Formula, System, Functional, Remark, "log10 of the reactive sticking coefficient at 300 °C, neglecting site blocking by the layer"
(CH3)3CNH2* dissociation to CH3C(CH2)(CH3)NH2* + H* on O/Ru(0001) with 9.8 O atoms/nm², surface cell area 1.02 nm², harmonic transition-state theory on RPBE//rev-vdW-DF2, "any barrier to entering the layer is left out; may be too fast, as any rise to the separated fragments isn't counted", -11.8